Calculated properties

At the DD-r2SCAN level, iridium replacing hafnium in monoclinic HfO2 (overall spin moment 1 μB when the defect charge is 0, 0 μB when it is -1) (remark: the host also self-traps holes; such values missed their lab check) shows a vertical optical emission energy, defect to valence band, charge -1 before capture of 2.16 eV and a vertical absorption energy for exciting a valence band electron to the defect at charge 0 of 3.93 eV.
At the HISS level, iridium replacing silicon in β-N4Si3 (overall spin moment 0 μB when the defect charge is +1, 1 μB when it is 0) (remark: such values missed their lab check) shows an Eem^vert (e⁻ capture, initial q = +1) of 3.86 eV, an optical ionization energy (vertical) for electron detrapping from charge 0 of 5.50 eV, a vertical optical emission energy, defect to valence band, charge 0 before capture of 1.12 eV and a vertical absorption energy for exciting a valence band electron to the defect at charge +1 of 2.77 eV.